Computed values

a-SiO₂ slab with 4.1 surface OH per nm², reaction O-H* + Ru(EtCp)2 → O-Ru(EtCp)* + EtCpH (Ru(EtCp)2 = bis(ethylcyclopentadienyl)ruthenium) at a full inhibitor layer of methanesulfonic acid (bound by MeSO3H + OH* → CH3SO3* + H2O; 3.4 per nm²), surface cell area 1.45 nm², p = 10 Pa by transition-state theory on rev-vdW-DF2//r²SCAN+rVV10 (remark: not checked against measurements; a spectator ligand has slipped on or left its metal; one patch of a glass that a learned potential made; the slab has a lower form; with estimated vibrations) -> Arrhenius parameter E_a for the rate constant from the adsorbed state at 250 °C 3.49 eV, log10 of the rate constant from the adsorbed state in s⁻¹ at 250 °C -22.5, log10 of the fraction of impinging molecules that react at 250 °C -36.6